HSE06 gives an Er-for-C substitution in 4H-silicon carbide (site 2a, first coordination shell 4 × Si, average site–Si distance 1.89 Å) a shortest Er–C separation, defect charge +5 of 2.47 angstrom, a distance of the Er atom from the lattice site, charge +5 of 1.03 angstrom, a shortest Er–C separation, defect charge +4 of 2.46 angstrom, a distance of the Er atom from the lattice site, charge +4 of 1.02 angstrom, a shortest Er–Si separation, defect charge +3 of 2.35 angstrom and a distance of the Er atom from the lattice site, charge +3 of 1.02 angstrom.